First-principles data

When the reaction Cl(g) → Cl(surface) on Cl-covered GaN(10-10) at a coverage of 2.0 Cl atoms/nm², starting from the clean surface (in-plane supercell area: 0.99 nm2) is calculated with HSE06//r²SCAN+rVV10 (remark: not checked against measurements), the mean ΔE_rxn from zero up to this coverage is -2.75 eV.
We ran RPBE//r²SCAN+rVV10 on the reaction HF(g) → HF(surface, split or whole) on Ge(100)-(2×1), with one H on each dimer atom, after adsorbing 2.3 HF per nm² (1.28 nm² cell) (remark: r2SCAN+rVV10 missed its lab check on metals; a rebuilt layer, which a real surface needn't reach) and found that its mean ΔE_rxn from zero up to this coverage is -0.10 eV and its coverage-averaged reaction energy, 1.6 nm⁻² → this coverage is -0.04 eV.